Simulation summary

With r²SCAN+rVV10, we obtain for LaC (I4/mmm) a shear modulus of 35 GPa and a Young's modulus of 92 GPa.
With r²SCAN+U, we obtain for La3Mo2O10 (P1) a shear modulus of 48 GPa and a Young's modulus of 124 GPa.
Calculations on MgCdSe2 (Pna21) with DFT-r2SCAN yield a shear modulus of 16 GPa and a Young's modulus of 43 GPa.
Calculations on ScMgIn (P63/mmc) with DFT-r2SCAN yield a shear modulus of 39 GPa and a Young's modulus of 96 GPa.
With DFT-r2SCAN, we obtain for Cr3Si-type Nb3Pt a shear modulus of 87 GPa and a Young's modulus of 231 GPa.
Calculations on HfTiSe4 (P2/m) with r²SCAN+rVV10 yield a shear modulus of 25 GPa and a Young's modulus of 62 GPa.
With DFT-r2SCAN, we obtain for Sc3HgN (Pm-3m) a shear modulus of 95 GPa and a Young's modulus of 225 GPa.
Calculations on Ti2FeRu2Rh3B2 (Pbam) with DFT-r2SCAN yield a shear modulus of 126 GPa and a Young's modulus of 324 GPa.
With r²SCAN+rVV10, we obtain for K3Nd(PO4)2 (P21/m) a shear modulus of 28 GPa and a Young's modulus of 74 GPa.
With DFT-r2SCAN, we obtain for MgHf4N5 (I4/m) a shear modulus of 182 GPa and a Young's modulus of 443 GPa.
With DFT-PBEsol, we obtain for double perovskite La2ZnTiO6 a shear modulus of 69 GPa and a Young's modulus of 181 GPa.
With DFT-r2SCAN, we obtain for W2P3 (C2/m) a shear modulus of 106 GPa and a Young's modulus of 258 GPa.
With r²SCAN+rVV10, we obtain for HgSnS3 (P21/m) a shear modulus of 20 GPa and a Young's modulus of 52 GPa.
With r²SCAN+U, we obtain for ZrV2O4 (Cmmm) a shear modulus of 81 GPa and a Young's modulus of 195 GPa.
Calculations on Cd2SnGeAs4 (I-4) with r²SCAN+rVV10 yield a shear modulus of 28 GPa and a Young's modulus of 72 GPa.
Calculations on Ca11(CN2)2N6 (P42/mnm) with DFT-r2SCAN yield a shear modulus of 32 GPa and a Young's modulus of 83 GPa.
With DFT-r2SCAN, we obtain for ZrPt2Cu (Pmmn) a shear modulus of 71 GPa and a Young's modulus of 190 GPa.
With DFT-r2SCAN, we obtain for V3CrC (C2/m) a shear modulus of 116 GPa and a Young's modulus of 286 GPa.
With r²SCAN+rVV10, we obtain for InSiSe3 (P-31m) a shear modulus of 19 GPa and a Young's modulus of 47 GPa.
Calculations on HfPd6Sn (Fm-3m) with DFT-r2SCAN yield a shear modulus of 76 GPa and a Young's modulus of 201 GPa.
Calculations on V4InAlC2 (P-6m2) with DFT-r2SCAN yield a shear modulus of 126 GPa and a Young's modulus of 304 GPa.
Calculations on double perovskite Ca3WO6 with r²SCAN+rVV10 yield a shear modulus of 71 GPa and a Young's modulus of 182 GPa.
With DFT-r2SCAN, we obtain for CaAgZn (C2/m) a shear modulus of 17 GPa and a Young's modulus of 47 GPa.
With DFT-r2SCAN, we obtain for PbGeTeO6 (P312) a shear modulus of 53 GPa and a Young's modulus of 138 GPa.
With r²SCAN+rVV10, we obtain for Be2GeSiN4 (I-4) a shear modulus of 171 GPa and a Young's modulus of 409 GPa.
With DFT-r2SCAN, we obtain for TaW3 (Fm-3m) a shear modulus of 128 GPa and a Young's modulus of 335 GPa.
Calculations on HoMnAl (Imma) with DFT-r2SCAN yield a shear modulus of 53 GPa and a Young's modulus of 128 GPa.
With DFT-r2SCAN, we obtain for MgSe2O5 (Pbcn) a shear modulus of 38 GPa and a Young's modulus of 96 GPa.
Calculations on Lu3Ir7B2 (R-3m) with DFT-r2SCAN yield a shear modulus of 82 GPa and a Young's modulus of 220 GPa.
With DFT-r2SCAN, we obtain for AgHg2GaS4 (I-42m) a shear modulus of 17 GPa and a Young's modulus of 46 GPa.
With DFT-r2SCAN, we obtain for Nd3Ga5SiO14 (P3) a shear modulus of 52 GPa and a Young's modulus of 136 GPa.
With DFT-r2SCAN, we obtain for CaNi2Ge2 (I4/mmm) a shear modulus of 45 GPa and a Young's modulus of 118 GPa.